Simulation summary

- α-cristobalite SiO2(101) with 4.9 single silanols per nm², butanethiol adsorbed, 1.63 nm² cell: rev-vdW-DF2//r2SCAN+rVV10 (remark: not checked against measurements) molecular adsorption energy (negative if bound) -0.65 eV